Simulation summary

AuCa in Cmcm, (150) slab; DFT-r2SCAN; E_surf 0.75 J m⁻²
PbSnTe₂ in P4/mmm, (001) slab; r2SCAN+rVV10; E_surf 0.34 J m⁻²
CuIn₃Sr₂ in Cm; DFT-r2SCAN; ΔE_f -0.45 eV/atom
AsInTe₃ in P2₁/m; vdW-DF-cx; total magnetic moment per atom 0.00 Bohr magnetons per atom
MnTe in F4̄3m, (100) slab; r2SCAN+rVV10 (remark: may be polar); E_surf 1.52 J m⁻²
Ca2CuGe2 in C2/m; DFT-r2SCAN; incompressibility 61 GPa
HgO₄W in C2/c; r2SCAN+U; total magnetic moment per atom 0.00 Bohr magnetons per atom
POClF2 in Pnma, (010) surface; r2SCAN+rVV10; E_surf 0.10 J m⁻²